DFT results

| compound | symmetry | theory | result |
|---|---|---|---|
| B₂K₂O₆Pb | R3̄m, no. 166 | r2SCAN meta-GGA | m*_DOS (electrons) 0.41 m_e; effective density of states in the conduction band at room temperature 6.6e+18 cm^-3; spacing of the two lowest CBs 4.36 eV; mh* 1.7 m_e; DOS effective mass m*_DOS (holes) 2.6 m_e; effective density of states in the valence band at room temperature 1.1e+20 cm^-3 |
| cubic strontium hafnate | Pm3̄m, no. 221 | r2SCAN meta-GGA | m*_DOS (electrons) 1.3 m_e; effective density of states in the conduction band at room temperature 3.9e+19 cm^-3; spacing of the two lowest CBs 0.00 eV; mh* 2.0 m_e; DOS effective mass m*_DOS (holes) 5.9 m_e; effective density of states in the valence band at room temperature 3.6e+20 cm^-3 |
| 8-MnP4 | C2/c | r2SCAN meta-GGA | m*_DOS (electrons) 1.5 m_e; effective density of states in the conduction band at room temperature 4.8e+19 cm^-3; spacing of the two lowest CBs 0.03 eV; mh* 2.2 m_e; DOS effective mass m*_DOS (holes) 3.0 m_e; effective density of states in the valence band at room temperature 1.3e+20 cm^-3 |
| CdP₂Rb₂Sr | Pmc2₁, no. 26 | r2SCAN+rVV10 | m*_DOS (electrons) 0.20 m_e; effective density of states in the conduction band at room temperature 2.3e+18 cm^-3; spacing of the two lowest CBs 1.14 eV; mh* 1.3 m_e; DOS effective mass m*_DOS (holes) 2.7 m_e; effective density of states in the valence band at room temperature 1.1e+20 cm^-3 |
| Pt₄Sb₄Ti₂Zr | I4̄2m, no. 121 | r2SCAN meta-GGA | m*_DOS (electrons) 1.0 m_e; effective density of states in the conduction band at room temperature 2.6e+19 cm^-3; spacing of the two lowest CBs 0.19 eV; mh* 1.1 m_e; DOS effective mass m*_DOS (holes) 3.2 m_e; effective density of states in the valence band at room temperature 1.4e+20 cm^-3 |
| K2SrHfH8 | I-4 | r2SCAN meta-GGA | m*_DOS (electrons) 0.91 m_e; effective density of states in the conduction band at room temperature 2.2e+19 cm^-3; spacing of the two lowest CBs 1.67 eV; mh* 4.0 m_e; DOS effective mass m*_DOS (holes) 11 m_e; effective density of states in the valence band at room temperature 8.9e+20 cm^-3 |
| Cs₂Pt₃S₆U | Fmmm, no. 69 | r2SCAN+rVV10 | m*_DOS (electrons) 2.1 m_e; effective density of states in the conduction band at room temperature 7.7e+19 cm^-3; energy of the next same-spin conduction band above the lowest conduction band 0.11 eV; energy separation to the opposite-spin conduction band minimum 0.61 eV; mh* 6.9 m_e; DOS effective mass m*_DOS (holes) 2.7 m_e |
| C₁₃H₁₄N₂O | P1̄, no. 2 | r2SCAN+rVV10 | m*_DOS (electrons) 3.7 m_e; effective density of states in the conduction band at room temperature 1.8e+20 cm^-3; spacing of the two lowest CBs 0.18 eV; mh* 2.3 m_e; DOS effective mass m*_DOS (holes) 3.4 m_e; effective density of states in the valence band at room temperature 1.6e+20 cm^-3 |
| F₆Mg₂Mn | P3̄1m, no. 162 | r2SCAN+U | m*_DOS (electrons) 0.55 m_e; effective density of states in the conduction band at room temperature 1e+19 cm^-3; energy of the next same-spin conduction band above the lowest conduction band 1.05 eV; separation of the two highest valence bands in the VBM spin channel 0.00 eV |
| LuO₆PaRa₂ | Fm3̄m, no. 225 | r2SCAN meta-GGA | m*_DOS (electrons) 36 m_e; effective density of states in the conduction band at room temperature 5.3e+21 cm^-3; spacing of the two lowest CBs 0.55 eV; mh* 1.1 m_e; DOS effective mass m*_DOS (holes) 11 m_e; effective density of states in the valence band at room temperature 9e+20 cm^-3 |
| O₆ScY₃ | Ia3̄, no. 206 | r2SCAN meta-GGA | m*_DOS (electrons) 0.71 m_e; effective density of states in the conduction band at room temperature 1.5e+19 cm^-3; spacing of the two lowest CBs 0.54 eV; mh* 4.9 m_e; DOS effective mass m*_DOS (holes) 14 m_e; effective density of states in the valence band at room temperature 1.3e+21 cm^-3 |
| Cl₆CoNaSc | P3̄1c, no. 163 | r2SCAN+U | m*_DOS (electrons) 19 m_e; effective density of states in the conduction band at room temperature 2.2e+21 cm^-3; energy of the next same-spin conduction band above the lowest conduction band 0.00 eV; energy separation to the opposite-spin conduction band minimum 0.65 eV; mh* 7.1 m_e; DOS effective mass m*_DOS (holes) 11 m_e |
| TlCoSbF6 | P3 | r2SCAN+U | m*_DOS (electrons) 10 m_e; effective density of states in the conduction band at room temperature 8.4e+20 cm^-3; energy of the next same-spin conduction band above the lowest conduction band 0.40 eV; energy separation to the opposite-spin conduction band minimum 0.39 eV; mh* 7.8 m_e; DOS effective mass m*_DOS (holes) 8.0 m_e |
| KLi₂RbSe₂ | P4mm, no. 99 | r2SCAN+rVV10 | m*_DOS (electrons) 0.30 m_e; effective density of states in the conduction band at room temperature 4.1e+18 cm^-3; spacing of the two lowest CBs 0.84 eV; mh* 1.4 m_e; DOS effective mass m*_DOS (holes) 3.1 m_e; effective density of states in the valence band at room temperature 1.4e+20 cm^-3 |
| CsAgH2 | I-42d | r2SCAN meta-GGA | m*_DOS (electrons) 0.25 m_e; effective density of states in the conduction band at room temperature 3.1e+18 cm^-3; spacing of the two lowest CBs 1.07 eV; mh* 1.9 m_e; DOS effective mass m*_DOS (holes) 4.6 m_e; effective density of states in the valence band at room temperature 2.5e+20 cm^-3 |
| BaK₂O₈S₂ | R3̄m, no. 166 | r2SCAN meta-GGA | m*_DOS (electrons) 0.51 m_e; effective density of states in the conduction band at room temperature 9.2e+18 cm^-3; spacing of the two lowest CBs 0.62 eV; mh* 10 m_e; DOS effective mass m*_DOS (holes) 15 m_e; effective density of states in the valence band at room temperature 1.5e+21 cm^-3 |
| Cl₂GeHoNd | P3m1, no. 156 | r2SCAN+rVV10 | m*_DOS (electrons) 0.97 m_e; effective density of states in the conduction band at room temperature 2.4e+19 cm^-3; spacing of the two lowest CBs 2.42 eV; mh* 1.0 m_e; DOS effective mass m*_DOS (holes) 2.3 m_e; effective density of states in the valence band at room temperature 9e+19 cm^-3 |
| FLa₂O₅Sb | P2₁/c, no. 14 | r2SCAN meta-GGA | m*_DOS (electrons) 1.0 m_e; effective density of states in the conduction band at room temperature 2.6e+19 cm^-3; spacing of the two lowest CBs 0.12 eV; mh* 6.1 m_e; DOS effective mass m*_DOS (holes) 8.6 m_e; effective density of states in the valence band at room temperature 6.3e+20 cm^-3 |
| SiSn₄Te₆ | Cc, no. 9 | r2SCAN+rVV10 | m*_DOS (electrons) 2.4 m_e; effective density of states in the conduction band at room temperature 9.5e+19 cm^-3; spacing of the two lowest CBs 0.00 eV; mh* 0.32 m_e; DOS effective mass m*_DOS (holes) 0.86 m_e; effective density of states in the valence band at room temperature 2e+19 cm^-3 |
| Al₂Cl₈GaIn | P3̄m1, no. 164 | r2SCAN+rVV10 | m*_DOS (electrons) 2.4 m_e; effective density of states in the conduction band at room temperature 9.1e+19 cm^-3; spacing of the two lowest CBs 0.21 eV; mh* 5.5 m_e; DOS effective mass m*_DOS (holes) 7.3 m_e; effective density of states in the valence band at room temperature 4.9e+20 cm^-3 |
| F₈Na₂PbPu | Pmmm, no. 47 | r2SCAN meta-GGA | m*_DOS (electrons) 10 m_e; effective density of states in the conduction band at room temperature 8.2e+20 cm^-3; energy of the next same-spin conduction band above the lowest conduction band 0.26 eV; energy separation to the opposite-spin conduction band minimum 0.93 eV; mh* 3.1 m_e; DOS effective mass m*_DOS (holes) 4.2 m_e |
| LaNa₂S₄Sm | P2/m, no. 10 | r2SCAN meta-GGA | m*_DOS (electrons) 0.82 m_e; effective density of states in the conduction band at room temperature 1.9e+19 cm^-3; spacing of the two lowest CBs 0.08 eV; mh* 1.6 m_e; DOS effective mass m*_DOS (holes) 4.8 m_e; effective density of states in the valence band at room temperature 2.6e+20 cm^-3 |
| BaClO₄Ru | P1̄, no. 2 | r2SCAN meta-GGA | m*_DOS (electrons) 4.3 m_e; effective density of states in the conduction band at room temperature 2.2e+20 cm^-3; energy of the next same-spin conduction band above the lowest conduction band 0.01 eV; energy separation to the opposite-spin conduction band minimum 0.27 eV; mh* 11 m_e; DOS effective mass m*_DOS (holes) 8.1 m_e |
| InMgScTe₃ | Cmcm, no. 63 | r2SCAN+rVV10 | m*_DOS (electrons) 2.4 m_e; effective density of states in the conduction band at room temperature 9.2e+19 cm^-3; spacing of the two lowest CBs 0.00 eV; mh* 0.55 m_e; DOS effective mass m*_DOS (holes) 1.4 m_e; effective density of states in the valence band at room temperature 4e+19 cm^-3 |
| Na₂Po₂Zn | Ibam, no. 72 | r2SCAN+rVV10 | m*_DOS (electrons) 0.13 m_e; effective density of states in the conduction band at room temperature 1.2e+18 cm^-3; spacing of the two lowest CBs 0.88 eV; mh* 0.85 m_e; DOS effective mass m*_DOS (holes) 1.7 m_e; effective density of states in the valence band at room temperature 5.5e+19 cm^-3 |
| Li₄MgO₆Re | C2, no. 5 | r2SCAN meta-GGA | m*_DOS (electrons) 7.4 m_e; effective density of states in the conduction band at room temperature 5e+20 cm^-3; energy of the next same-spin conduction band above the lowest conduction band 0.11 eV; mh* 11 m_e; DOS effective mass m*_DOS (holes) 14 m_e; effective density of states in the valence band at room temperature 1.3e+21 cm^-3 |
| LiO₅SbSi | C2/c, no. 15 | r2SCAN meta-GGA | m*_DOS (electrons) 0.47 m_e; effective density of states in the conduction band at room temperature 8.1e+18 cm^-3; spacing of the two lowest CBs 3.06 eV; mh* 2.5 m_e; DOS effective mass m*_DOS (holes) 4.5 m_e; effective density of states in the valence band at room temperature 2.4e+20 cm^-3 |
| C₄H₄Li₂O₆ (lithium tartrate) | Cc, no. 9 | r2SCAN+rVV10 | m*_DOS (electrons) 6.8 m_e; effective density of states in the conduction band at room temperature 4.4e+20 cm^-3; spacing of the two lowest CBs 0.11 eV; mh* 13 m_e; DOS effective mass m*_DOS (holes) 15 m_e; effective density of states in the valence band at room temperature 1.4e+21 cm^-3 |
| F₆PbV | P1̄, no. 2 | r2SCAN+U | m*_DOS (electrons) 5.8 m_e; effective density of states in the conduction band at room temperature 3.5e+20 cm^-3; energy of the next same-spin conduction band above the lowest conduction band 0.01 eV; energy separation to the opposite-spin conduction band minimum 0.72 eV; mh* 3.2 m_e; DOS effective mass m*_DOS (holes) 3.0 m_e |
| MnPSe₃ (manganese phosphorus triselenide) | R3̄, no. 148 | r2SCAN+rVV10 | m*_DOS (electrons) 4.2 m_e; effective density of states in the conduction band at room temperature 2.2e+20 cm^-3; energy of the next same-spin conduction band above the lowest conduction band 0.36 eV; mh* 2.3 m_e; DOS effective mass m*_DOS (holes) 7.3 m_e; effective density of states in the valence band at room temperature 5e+20 cm^-3 |
| Sr2MnSnO6 | P4/mmm | r2SCAN+U | m*_DOS (electrons) 1.3 m_e; effective density of states in the conduction band at room temperature 3.5e+19 cm^-3; energy of the next same-spin conduction band above the lowest conduction band 0.72 eV; mh* 1.7 m_e; DOS effective mass m*_DOS (holes) 4.6 m_e; effective density of states in the valence band at room temperature 2.5e+20 cm^-3 |
| CeNNaO | R3̄m, no. 166 | r2SCAN meta-GGA | m*_DOS (electrons) 14 m_e; effective density of states in the conduction band at room temperature 1.3e+21 cm^-3; spacing of the two lowest CBs 0.03 eV; mh* 1.6 m_e; DOS effective mass m*_DOS (holes) 4.7 m_e; effective density of states in the valence band at room temperature 2.5e+20 cm^-3 |